First-principles data

formula	symmetry	functional	mean Bader basin volume (Ba) [Å³]	mean Bader basin volume (Rh) [Å³]	mean Bader basin volume (Ir) [Å³]	mean Bader basin volume (As) [Å³]
tetragonal IrRhBaAs$_{2}$	No. 119	r²SCAN	26.4	17.7	20.7	21.2